At the r2SCAN on HSE06 geometries level, a N antisite on the Ga site (N_Ga) in alpha-GaN (charge -2, spin 1, about C1 symmetry, nucleus: Ga with 4 N at 1.91 to 1.95 Å, 4.51 Å from the atom with the most spin) (remark: the state is in doubt; the ground state is unsure) shows a ⁶⁹Ga quadrupole coupling constant of 8.10 MHz and a ∫(ρ↑ − ρ↓) dV over the atom's Voronoi cell of 0.003 electrons.